Computed values

Crystal	Case	Functional	Remark	Result
H-covered Si(001)-(2×1) with rebonded SB step edges, apart from the reacting sites	reaction CH3* + H* → CH4(g) (recombinative desorption) at two neighbouring rebonded atoms at a step's foot (Si-CH3 and Si-H), 4.73 nm² cell	transition-state theory on RPBE//r2SCAN+rVV10	r2SCAN+rVV10 missed its lab check on barriers; a state with two lone dangling bonds may have a lower, spin-polarized form	base-10 logarithm of the barrier-crossing rate constant in s⁻¹ at 400 °C -7.9; base-10 logarithm of the barrier-crossing rate constant in s⁻¹ at 600 °C -3.0; base-10 logarithm of the barrier-crossing rate constant in s⁻¹ at 800 °C 0.0; base-10 logarithm of the barrier-crossing rate constant in s⁻¹ at 1000 °C 2.2
bond scission in a free CF₃OCH₃ molecule to form CF₃ and OCH₃	parent molecule: methyl trifluoromethyl ether	ωB97M-V//ωB97X-D3(BJ)	not checked against measurements	bond dissociation energy at 0 K 4.46 eV
the fourth intermediate in the aqueous cleavage of the Si-N bond of Si(NH2)2(OH)-NHSiH3 (a cluster model of silicon nitride) by HF with HCl	3 further explicit waters, etchant at 1 mol/L, its parts already together, associative path; at this point: adduct	B3LYP-D4/C-PCM	-	Si–N distance to the leaving group 1.954 Å; internuclear separation R(Si–F) of the new bond 1.711 Å; angle between the newly formed bond and the leaving-group bond 88 deg
gaseous W(C2Me2)(CO)5	C2Me2: 2-butyne	PBE0-D3(BJ)	-	permanent electric dipole moment 4.57 D; highest occupied molecular orbital (HOMO) energy -6.07 eV; calculated HOMO-LUMO energy gap 4.40 eV; ZPVE 335.7 kJ mol⁻¹; standard-state entropy at 298 K 572 J/(mol K); harmonic wavenumber of the most intense infrared absorption 2056 cm^-1